Simulation summary

Al3O3N glass, reaction Al-N + NH3 → Al-NH2 + H-N of one molecule with one Al-N bond, at one 2.04 Å bond picked as typical, with the attacked Al bonded to 4 O and 1 N, and the leaving N to 4 Al at angles of 108°, 117° and 124° to the bond, before the molecule comes / r2SCAN+rVV10 (remark: a learned potential made the glass) / q_Bader(attacked Al): 2.50 e / Bader charge on the leaving N atom: -2.35 e